First-principles data

* Ag2In2GaSn3 [C222]: r2SCAN density 7.758 g/cm³
* V3GeN2 [P63/mmc]: r2SCAN (remark: doubtful: a missing or small moment may come from starting with too little spin, or none) density 6.614 g/cm³, mean distance to the nearest neighbour 2.114 Å, lattice constant a 2.925 Å, lattice constant c 17.18 Å, mean distance from the V site to its first shell of neighbours 2.031 Å
* GdSbSO2 [Cm]: PBEsol density 5.837 g/cm³, mean distance to the nearest neighbour 2.214 Å, lattice constant a 8.569 Å, lattice constant b 10.64 Å, lattice constant c 4.299 Å, β of the conventional cell 95.39 °
* InAg6Al [P4/mmm]: PBEsol density 9.640 g/cm³, mean distance to the nearest neighbour 2.816 Å, lattice constant a 5.967 Å, lattice constant c 3.817 Å, mean distance from the In site to its 12 nearest neighbours 2.931 Å